Simulation summary

Cu3V2O8 (space group P-1) / r2SCAN+U / calculated density 5.07 g/cm³ / ΔE vs. competing phases 30 meV atom⁻¹; vs expt.: density = 4.5 g/cm³ (mcbirneyite, calculated from X-ray cell)
ordered Mg0.5Cd0.25Zn0.25S (space group I-42m, no. 121) / r2SCAN+rVV10 / calculated density 3.31 g/cm³ / ΔE vs. competing phases 36 meV atom⁻¹ / cohesive energy 3.62 eV/atom
Mg2 N3 Nb1 (space group Cmc21, no. 36) / DFT-r2SCAN / calculated density 3.86 g/cm³ / ΔE vs. competing phases 44 meV atom⁻¹ / cohesive energy 5.23 eV/atom
Mg1 Sb2 Te4 (space group R-3m, no. 166) / rev-vdW-DF2 / calculated density 5.92 g/cm³ / ΔE vs. competing phases 7 meV atom⁻¹
Pt1 Sb1 Te1 (space group P3m1, no. 156) / rev-vdW-DF2 / calculated density 9.96 g/cm³ / ΔE vs. competing phases 52 meV atom⁻¹ / total density of states (TDOS) at E_F 0.48 per eV per atom
Ag1 Cu1 Ge1 Hg1 S4 (space group I-4, no. 82) / r2SCAN+rVV10 / calculated density 5.64 g/cm³ / ΔE vs. competing phases 6 meV atom⁻¹ / cohesive energy 3.38 eV/atom
Ca1 Ni1 Sn3 (space group Cmmm, no. 65) / DFT-r2SCAN / calculated density 6.30 g/cm³ / ΔE vs. competing phases -2 meV atom⁻¹ / cohesive energy 3.69 eV/atom / total density of states (TDOS) at E_F 0.32 per eV per atom
Nb3 Se2 (space group I4/mmm, no. 139) / vdW-DF-cx / calculated density 7.61 g/cm³ / ΔE vs. competing phases 33 meV atom⁻¹ / total density of states (TDOS) at E_F 0.40 per eV per atom
Sr3Se2S (space group Cc) / r2SCAN+rVV10 / calculated density 3.18 g/cm³ / ΔE vs. competing phases 377 meV atom⁻¹ / cohesive energy 4.43 eV/atom
H1 Si1 Y2 (space group Cmcm, no. 63) / DFT-r2SCAN / calculated density 4.33 g/cm³ / ΔE vs. competing phases 90 meV atom⁻¹ / cohesive energy 4.53 eV/atom / total density of states (TDOS) at E_F 0.49 per eV per atom
SrRuB (space group P4/nmm) / vdW-DF3-opt2 / calculated density 4.74 g/cm³ / ΔE vs. competing phases 4 meV atom⁻¹ / total density of states (TDOS) at E_F 0.62 per eV per atom
CaIrSi3 (space group I4mm) / DFT-r2SCAN / calculated density 6.08 g/cm³ / ΔE vs. competing phases -5 meV atom⁻¹ / cohesive energy 5.31 eV/atom / total density of states (TDOS) at E_F 0.37 per eV per atom
C (space group Immm) / r2SCAN+rVV10 / calculated density 1.95 g/cm³ / ΔE vs. competing phases 426 meV atom⁻¹ / cohesive energy 7.28 eV/atom; vs expt.: density = 2.25 g/cm³ (3D-polymerized body-centred orthorhombic, phase C, polycrystal, quenched from 13 GPa, 670 K, direct density measurement); C (diamond, Fd-3m): cohesive energy = 7.42 eV per atom (Born-Haber cycle)
Be1 P2 Sn1 (space group I-42d, no. 122) / DFT-r2SCAN / calculated density 3.96 g/cm³ / ΔE vs. competing phases 5 meV atom⁻¹ / cohesive energy 3.75 eV/atom
Cu1 Sn6 Y2 (space group Cmmm, no. 65) / DFT-r2SCAN / calculated density 7.12 g/cm³ / ΔE vs. competing phases 21 meV atom⁻¹ / cohesive energy 3.94 eV/atom / total density of states (TDOS) at E_F 0.29 per eV per atom
La4Ir2I3 (space group P-3m1) / r2SCAN+rVV10 / calculated density 7.36 g/cm³ / ΔE vs. competing phases 39 meV atom⁻¹ / cohesive energy 5.33 eV/atom / total density of states (TDOS) at E_F 0.59 per eV per atom
C3 Hf4 Pd1 (space group P63/mmc, no. 194) / DFT-r2SCAN / calculated density 12.63 g/cm³ / ΔE vs. competing phases 50 meV atom⁻¹ / cohesive energy 7.55 eV/atom / total density of states (TDOS) at E_F 0.37 per eV per atom
Ge2 Hf1 O6 (space group C2/c, no. 15) / r2SCAN+rVV10 / calculated density 5.58 g/cm³ / ΔE vs. competing phases 117 meV atom⁻¹ / cohesive energy 5.98 eV/atom
La3IrO7 (space group Cmcm) / DFT-r2SCAN / calculated density 7.50 g/cm³ / ΔE vs. competing phases -3 meV atom⁻¹ / cohesive energy 6.39 eV/atom
SrSi6 (space group Cmcm) / DFT-r2SCAN / calculated density 3.15 g/cm³ / ΔE vs. competing phases 105 meV atom⁻¹ / cohesive energy 4.33 eV/atom / total density of states (TDOS) at E_F 0.26 per eV per atom
PaPt2Al (space group Fm-3m) / DFT-r2SCAN / calculated density 14.22 g/cm³ / ΔE vs. competing phases 231 meV atom⁻¹ / cohesive energy 6.22 eV/atom / total density of states (TDOS) at E_F 0.94 per eV per atom
Mo1 Pd7 (space group Fm-3m, no. 225) / DFT-r2SCAN / calculated density 11.69 g/cm³ / ΔE vs. competing phases 103 meV atom⁻¹ / cohesive energy 4.28 eV/atom / total density of states (TDOS) at E_F 1.14 per eV per atom
Cu2 Sn1 Te4 Tl2 (space group Fmm2, no. 42) / r2SCAN+rVV10 / calculated density 7.62 g/cm³ / ΔE vs. competing phases 19 meV atom⁻¹ / cohesive energy 3.16 eV/atom
Ba2 N2 Ni3 (space group Aea2, no. 41) / DFT-PBEsol / calculated density 6.05 g/cm³ / ΔE vs. competing phases 0 meV atom⁻¹ / total density of states (TDOS) at E_F 0.75 per eV per atom
Cu2 Ge2 Y1 (space group I4/mmm, no. 139) / r2SCAN+rVV10 / calculated density 7.27 g/cm³ / ΔE vs. competing phases -52 meV atom⁻¹ / cohesive energy 4.72 eV/atom / total density of states (TDOS) at E_F 0.22 per eV per atom
Ba1 O6 Pb1 Te1 (space group P312, no. 149) / DFT-r2SCAN / calculated density 6.29 g/cm³ / ΔE vs. competing phases -27 meV atom⁻¹ / cohesive energy 4.33 eV/atom
C1 Re2 (space group P63/mmc, no. 194) / DFT-r2SCAN / calculated density 18.48 g/cm³ / ΔE vs. competing phases -30 meV atom⁻¹ / cohesive energy 7.65 eV/atom / total density of states (TDOS) at E_F 0.24 per eV per atom
As2 Mg1 (space group I4122, no. 98) / r2SCAN+rVV10 / calculated density 4.04 g/cm³ / ΔE vs. competing phases 48 meV atom⁻¹ / cohesive energy 3.06 eV/atom
full-Heusler Co2FeAl / DFT-r2SCAN / calculated density 7.38 g/cm³ / ΔE vs. competing phases -8 meV atom⁻¹ / cohesive energy 4.81 eV/atom / total density of states (TDOS) at E_F 0.22 per eV per atom
As1 K1 Li2 (space group Pmmn, no. 59) / DFT-r2SCAN / calculated density 2.28 g/cm³ / ΔE vs. competing phases -11 meV atom⁻¹ / cohesive energy 2.44 eV/atom
Al5 Cu3 Sc2 (space group Cmc21, no. 36) / DFT-r2SCAN / calculated density 4.37 g/cm³ / ΔE vs. competing phases 20 meV atom⁻¹ / cohesive energy 4.20 eV/atom / total density of states (TDOS) at E_F 0.37 per eV per atom
In8 Li2 Mg1 (space group P4/mmm, no. 123) / DFT-r2SCAN / calculated density 6.03 g/cm³ / ΔE vs. competing phases 32 meV atom⁻¹ / cohesive energy 2.34 eV/atom / total density of states (TDOS) at E_F 0.39 per eV per atom